First-principles data

| Formula | Case | Theory | Remark | Result |
|---|---|---|---|---|
| rhombohedral BaTiO3 | Ti-site Pd | r²SCAN with HSE06 band edges | less sure for a partly filled d or f shell; a charge may not be stable; the host's gap is unsure | transition level above valence band (0/-1) 2.08 eV; transition level below conduction band (0/-1) 1.87 eV; transition level above valence band (-1/-2) 2.10 eV; transition level below conduction band (-1/-2) 1.86 eV |
| NH2/NH-terminated β-Si3N4(0001) (6.0 NH2 nm⁻², 6.0 NH nm⁻²) | band of the symmetric C-H stretch of CH3 bonded to C (6 modes per cell) at the reacting site after the step N-H* + Mo(NtBu)2(NMe2)2 → N-Mo(NtBu)2(NMe2)* + HNMe2, computational cell 1.5 nm² in area | r²SCAN+rVV10 | not checked against measurements; the product may have lower forms | infrared intensity (per cell, field normal to the surface) 44 km/mol |
| ZrF4(PH3) → ZrF4 + PH3 (gas phase) | - | CCSD(T)//ωB97X-D3(BJ) | not checked against measurements | bond dissociation energy at 0 K 0.39 eV |
| wurtzite AlN | defect pair of Al-site Ga and N-site C, charge +1, spin 1, about C1 symmetry, nucleus: C with 3 Al at 1.98 to 2.15 Å and 1 Ga at 2.00 Å, part of the defect and with the most spin | r²SCAN on HSE06 geometries | in a test radical the isotropic part was over 25% off the all-electron value | isotropic ¹³C hyperfine coupling a 66.8 MHz; axial ¹³C hyperfine coupling b (A∥ = a + 2b) -28.0 MHz |
| oxidation by H2O2(aq) combined with F⁻ of the silicon-germanium bond in the Si(OH)3-GeH3 cluster used to model SiGe | 3 extra explicit H2O, preassociated etchant at 1 mol/L, multistep oxidation | r²SCAN-D4/SMD//B3LYP-D4 | this method missed its lab check | Gibbs energy of the product complex relative to the separated reactants (25 °C) -469.7 kJ/mol |
| gaseous SiH2(SiMe3) | name: dihydrido(trimethylsilyl)silicon | G0W0@ωB97X-D3(BJ)//ωB97X-D3(BJ) | not checked against measurements | binding energy of occupied level 7 (counted from the highest, with levels of like energy grouped) 14.0 eV; binding energy of occupied level 8 (counted from the highest, with levels of like energy grouped) 14.5 eV; binding energy of occupied level 9 (counted from the highest, with levels of like energy grouped) 15.4 eV; binding energy of occupied level 10 (counted from the highest, with levels of like energy grouped) 17.0 eV; binding energy of occupied level 11 (counted from the highest, with levels of like energy grouped) 17.5 eV; binding energy of occupied level 12 (counted from the highest, with levels of like energy grouped) 22.2 eV |
| baddeleyite (ZrO2) | defect pair of a native O interstitial and Zr-site Si, charge +1, spin 1/2, about C1 symmetry, nucleus: O with 1 Si at 1.78 Å and 2 Zr at 2.10 to 2.22 Å, 2.3 Å from the atom with the most spin | PBEsol on HSE06 geometries | - | isotropic ¹⁷O hyperfine coupling a -11.3 MHz; axial ¹⁷O hyperfine coupling b (A∥ = a + 2b) -18.0 MHz; quadrupole coupling eQVzz/h of ¹⁷O -2.52 MHz; net spin on the atom (in its Voronoi cell) 0.113 electrons |
| α-cristobalite SiO2(101) slab with single (Q3) silanols at a coverage of 4.9 nm⁻² | surface O atom (bonded to Si, and to Sb of the adsorbate; 0.4 Å below the adsorbate-free surface's top heavy atom) beside the adsorbed product of the step O-H* + SbI3 → O-SbI2* + HI, adsorbed at an areal density of 0.61/nm² | r²SCAN ΔSCF on r²SCAN+rVV10 geometries | its lab check passed, but had no case like this; the product may have lower forms | initial-state part of the O 1s shift (relative to the substrate's own line) -0.16 eV |